transition-state theory on optB88-vdW//r²SCAN+rVV10 predicts that the reaction [C2H3O2]* + Hf(OiPr)4 → OiPr* + [C2H3O2]Hf(OiPr)3 (Hf(OiPr)4 = tetraisopropoxohafnium) at a full inhibitor layer of acetic acid (bound by AcOH + OH* → C2H3O2* + H2O; 3.4 per nm²) on amorphous SiO₂ film surface with an areal OH density of 4.1/nm² (at a gas pressure of 10 Pa, in a 1.45 nm² simulation cell) (remark: not checked against measurements; an unconfirmed saddle; one patch of a glass that a learned potential made; the slab has a lower form; with estimated vibrations) has a log10 of the net rate per site in s⁻¹ at 150 °C, for this reaction in the absence of competing ones of 2.4, a log10 of the net rate per site in s⁻¹ at 250 °C, for this reaction in the absence of competing ones of 3.7 and a log10 of the net rate per site in s⁻¹ at 350 °C, for this reaction in the absence of competing ones of 2.5.